At the DFT-r2SCAN level, a (10-10)-oriented surface of hexagonal magnesium nickel boride (MgNi3B2) (P6422) (remark: on the MgNi side of (10−10), next to Mg and Ni) shows a r2SCAN dissociative adsorption energy of H2S (adjacent fragments) of -2.29 eV.
According to DFT-r2SCAN, a (100)-oriented surface of orthorhombic SrPd2Ga3 intermetallic (Cmcm) (remark: on the SrGa side of (100), S next to Sr, H to Ga and Sr) has a r2SCAN dissociative adsorption energy of H2S (adjacent fragments) of -1.90 eV.
At the DFT-r2SCAN level, a (121)-oriented surface of tetragonal FePd4 intermetallic (I4/m) (remark: on (121), next to Fe and Pd) shows a r2SCAN dissociative adsorption energy of H2S (adjacent fragments) of -1.47 eV.
According to DFT-r2SCAN, a (001)-oriented surface of tetragonal LaZrPt intermetallic (P4/nmm) (remark: on (001), S next to La and Pt, H to La, Pt and Zr) has a r2SCAN dissociative adsorption energy of H2S (adjacent fragments) of -4.13 eV.